Simulation summary

HSE06 predicts that a magnesium substitutional on gallium paired with a manganese substitutional on gallium (Mg(Ga)–Mn(Ga)) in gallium nitride (GaN) (charge 0, spin 3/2, about Cs symmetry, nucleus: Ga with 4 N at 1.94 to 1.98 Å, 3.18 Å from the atom with the most spin, mean of 2 alike) has a nuclear quadrupole coupling constant (NQCC) of gallium-69 of 11.7 MHz, a quadrupolar asymmetry parameter ηQ of 0.70, an atomic spin population (Voronoi partitioning) of 0.011 electrons, a spin-up minus spin-down s occupation in the atom's PAW sphere of 0.005 electrons and a local p-channel spin population (PAW-sphere projection) of 0.009 electrons.
r2SCAN+rVV10//rev-vdW-DF2 predicts that cyclo[CH2CH2CH2CH2CH2] adsorbed on Al/Cu-terminated θ-CuAl2(101) (remark: the same calculation in rev-vdW-DF2 missed its lab check on binding energies) has a harmonic free energy of adsorption at 10 Pa and 200 °C of 0.75 eV, a harmonic free energy of adsorption at 10 Pa and 300 °C of 0.97 eV and a harmonic free energy of adsorption at 10 Pa and 400 °C of 1.19 eV.